First-principles data

La3Al4Sn2 (C2/m, #12) was studied in DFT (r2SCAN), where its volume equals 26.4 Å³/atom.
Within MACE-MPA-0 (machine-learned potential), a neutral O vacancy (next to 2 Rh) in Ba4RhO6 (I4/mmm) (33-atom cell, from the pure elements) is found to have a formation energy of 2.34 eV.